DFT results

| formula | system | method | remark | quadrupole coupling C_Q of ⁷¹Ga [MHz] |
|---|---|---|---|---|
| reduced-density amorphous InGaZnO4 (ρ = 4.75 g cm⁻³) | Ga atom (bonded to 4 O at 1.83 to 1.90 Å), defect-free, quenched sample 8 | LAK on r²SCAN geometries | such values missed their lab check; a learned potential made the glass | 18.3 |